Calculated properties

| crystal | symmetry | system | functional | remark | result |
|---|---|---|---|---|---|
| NbB2 | P6/mmm | Bi_Nb center | optB86b-vdW on r²SCAN geometries | not checked against measurements | Bi impurity formation energy, referenced to bulk Bi and bulk Nb 8.30 eV |
| gaseous SOF3 | - | name: trifluorooxosulfur | G0W0@ωB97X-D3(BJ)//ωB97X-D3(BJ) | not checked against measurements | IE of occupied level 1, numbered from the top with degenerate levels merged 11.8 eV; IE of occupied level 2, numbered from the top with degenerate levels merged 14.0 eV; IE of occupied level 3, numbered from the top with degenerate levels merged 14.4 eV; IE of occupied level 4, numbered from the top with degenerate levels merged 14.9 eV; IE of occupied level 5, numbered from the top with degenerate levels merged 16.1 eV; IE of occupied level 6, numbered from the top with degenerate levels merged 16.5 eV |